DFT results

## Rh2Au (P-3m1)
DFT-r2SCAN results
electronic density of states near the Fermi level (within about 0.2 eV): 1.290 states/eV per atom
Fermi-surface average of vF: 3.624 10⁵ m/s
G_VRH: 85.46 GPa
E_VRH: 227.2 GPa
elastic modulus C11: 373.7 GPa
elastic modulus C12: 167.6 GPa